With VASP (PBEsol with hybrid band edges), we obtain for SnS grown in a hydrogen ambient (10^−2.5 bar, 450 °C, anion share 1) with Li at a doping level of 10^19 cm⁻³ and given a post-growth anneal at 275 °C (remark: hydrogen from H2 or its compound with the anion, whichever gives it the lower chemical potential; in holes, at the solubility limit) a log10 doping limit (cm⁻³) of 19.88.
With DFT (PBEsol), we obtain for orthorhombic Rh2InGe in Pmmn, orthorhombic an atomic volume of 16.9 Å³ per atom.
Calculations on the (103) face of tetragonal Pd2ZnH2 in I4/mmm, tetragonal with DFT (PBE) yield a work function Φ of 4.76 eV.
With drift-diffusion with capture rates from HSE06-corrected PBE levels and PBE couplings, we obtain for Si:O (thickness 7 µm, background doping 5.5e14 cm⁻³) a common logarithm of the dark current of -18.5 A/cm².
With DFT (PBE), we obtain for the (100) face of orthorhombic ordered Mg0.5Cd0.5 in Pmma, orthorhombic a surface energy of 0.49 J/m2.
Calculations on cubic LiSrPtSb in F-43m, cubic with DFT (r2SCAN) yield a calculated band gap Eg of 0.00 eV.
With hybrid DFT (HSE06), we obtain for CaPoO3 in Pnma a calculated smallest valence-to-conduction band separation at the same k-point of 4.53 eV.
Calculations on B2 TlBr with r2SCAN+rVV10 yield a magnetic moment per atom of 0.00 μB per atom.
Calculations on Na4Li2SnO5 in I4mm with hybrid DFT (HSE06) yield a calculated smallest valence-to-conduction band separation at the same k-point of 4.08 eV.
Calculations on trigonal Cs2TeF6 in P31c, trigonal with r2SCAN+rVV10 yield an atomic volume of 20.5 Å³ per atom.
Calculations on the Sc–vacancy pair in polar HfO2 (four-coordinated vacancy site, Δμ(O) = −2.6 eV) with VASP (HSE06 single points, Freysoldt) yield a lattice relaxation energy for the first electron of 1.29 eV and an optical ionisation energy of the first captured electron of 3.56 eV.
With PBE hop and exchange barriers with kinetic Monte Carlo, we obtain for the Ag(100) surface at 330 K under an incident Ag flux of 2 ML/s an atoms incorporated in the seed via site exchange of 0.0 %.
Calculations on GaSb:Be (N_Be = 10^18.4 cm⁻³, T_growth = 450 °C, anion share = 0.55) with our DFT code (r2SCAN) yield a log10 hole carrier concentration (cm-3) of 18.41, a thermal ionisation energy of the acceptor of 0.00997 eV and a supersaturation expressed as a chemical potential difference of -0.529 eV.
With r2SCAN (on a learned potential's structures, which DFT didn't relax again where its forces were small, with any size correction from that potential's own relaxations), we obtain for cubic LaIn3 in Pm-3m, cubic (ion: H, by: interstitial, directions: 3) an activation barrier for interstitial hydrogen migration in three dimensions of 0.27 eV.
Calculations on wolframite-type InVO4 in P2/c with r2SCAN+rVV10 yield a density ρ of 5.84 g/cc, an energy above the convex hull of competing phases of 29 meV atom⁻¹ and a crystal binding energy relative to isolated atoms of 5.45 eV/atom. In the lab, InVO4 (phase not stated) shows a density of 4.61 g/cm³ (crystalline phase).
Calculations on electron-doped H/Si3/H (ε = +1.2%, n2D = 1.5×10¹³ cm⁻²) with our DFT code (LDA, rigid bands) yield a Stark shift of the band gap of -13 meV.
With our DFT code (r2SCAN), we obtain for a solid solution of 25 mol% AlAs in GaAs, Cd-doped at a level of 10^18.55 cm⁻³, after growth at 400 °C with anion share 0.39 (remark: in holes, at the solubility limit) a log10 doping limit (cm⁻³) of 17.48.
With HSE06 with PBEsol spin-orbit shift, we obtain for WS2:Nb (N_Nb = 10^20.7 cm⁻³, T_growth = 1100 °C, anion share = 0.8) a thermal ionisation energy of the acceptor of 0.177 eV.
With r2SCAN+rVV10, we obtain for rhombohedral Sb2Se2S in R-3m, rhombohedral an energy cost of exfoliation per unit area (ΔE_exf) of 19.2 meV/Å^2.
With r2SCAN+rVV10, we obtain for rhombohedral Pb3TiO6 in R3, rhombohedral an atomic volume of 13.6 Å³ per atom.
Calculations on tetragonal RhIr4CuIn2B2 in P4/mbm, tetragonal with DFT (r2SCAN) yield a calculated band gap Eg of 0.00 eV.
With VASP (PBE) and PyCCE, we obtain for NV (charge state −1, cap = Ge) in zinc-blende SiC with strain components (+1%, +1%, 0%) and isotope fractions [¹³C] = 1.8% and [²⁹Si] = 1.6% a mean number of nuclear memory spins per centre of 0.346, an effective transverse relaxation time T2* of 2.91 µs and a T2 of 1.85 ms.
With DFT (PBE), we obtain for tetragonal ZrGeSb in P4/nmm, tetragonal an atomic volume of 21.4 Å³ per atom.
Calculations on the (331) face of fluorite-type AuIn2 with DFT (PBE) yield a surface energy of 0.52 J/m2.